Calculated properties

We ran PBEsol ΔSCF on r2SCAN+rVV10 geometries on a surface Ir atom (bonded to 9 Ir, and to C of the adsorbate; 1.1 Å below the adsorbate-free surface's top heavy atom) beside intact adsorbed (1,3-cyclohexadiene)(methylcyclopentadienyl)iridium on Ir(111)-(2×2)-O (θ = 1/4, fcc sites) (coverage 0.98 per nm²) (remark: its lab check passed, but had no case like this) and found that its iridium 4f7/2 electron binding energy below the Fermi level after calibration against a single experimental peak is 60.49 eV and its XPS chemical shift of Ir 4f7/2 from the substrate component is -0.32 eV.